Computed values

Q: What does HISS give for a (010)-oriented surface of CsKC2 [Pnma] (11.7 Å film) (remark: doubtful: it includes the strain energy of another functional's geometry)?
A: The surface formation energy is 0.3 J m-2.

Task: estimate the PET-OMat-S (machine-learned potential) result for a (110)-oriented surface of La2RuPd [Fm-3m] (7.5 Å film).
Answer: surface formation energy 0.8 J m-2

Q: What does SevenNet-0 (machine-learned potential) give for a (110)-oriented surface of VRhSb [F-43m] (10.6 Å film)?
A: The surface formation energy is 1.1 J m-2.

Task: estimate the HSE06 hybrid DFT result for a (010)-oriented surface of Sr2AlGeP [P2_1/m] (8.5 Å film).
Answer: surface formation energy 0.7 J m-2

Q: What does r2SCAN meta-GGA give for a (001)-oriented surface of Bi2SO6 [C2/c] (15.6 Å film)?
A: The surface formation energy is 0.4 J m-2.

Q: What does MACE-MPA-0 (machine-learned potential) give for a (10-11)-oriented surface of TiCo6Si6 [P6/mmm] (7.3 Å film)?
A: The surface formation energy is 2.1 J m-2.

Task: estimate the r2SCAN meta-GGA result for a (10-10)-oriented surface of Hf3Rh2NiGa3 [P-62m] (18.4 Å film).
Answer: surface formation energy 2.2 J m-2

Q: What does HISS give for a (010)-oriented surface of Pt3In2Sb [Cmcm] (10.6 Å film) (remark: doubtful: it includes the strain energy of another functional's geometry)?
A: The surface formation energy is 1.0 J m-2.

Q: What does r2SCAN meta-GGA give for a (11-20)-oriented surface of Rh2Co3Ni [P3m1] (7.7 Å film) (remark: doubtful: it includes the strain energy of another functional's geometry)?
A: The surface formation energy is 2.3 J m-2.

Q: What does r2SCAN+D4 give for the (100) surface of RbCaCl3 [P4/mbm] (11.1 Å film) (remark: doubtful: it includes the strain energy of another functional's geometry)?
A: The surface formation energy is 0.3 J m-2.

Task: estimate the mBEEF result for a (110)-oriented surface of Ba2IrO6 [Fm-3m] (11.4 Å film) (remark: doubtful: it includes the strain energy of another functional's geometry).
Answer: surface formation energy 0.4 J m-2

Task: estimate the SevenNet-0 (machine-learned potential) result for a (10-11)-oriented surface of InAu3Sn3 [R-3] (13.1 Å film).
Answer: surface formation energy 0.2 J m-2